Simulation summary

According to r2SCAN, ZnGaAsS [R3m] (at 600 K) has a lattice thermal conductivity of 8.9 W/(m K), an isotopically pure lattice thermal conductivity of 9.0 W/(m K), a lattice thermal conductivity in 100 nm grains of 4.8 W/(m K), a lattice thermal diffusivity of 4.7 mm²/s, an isochoric heat capacity of 1.91 MJ/(m³ K) and a heat capacity weighted anharmonic linewidth percent of frequency of 3.2.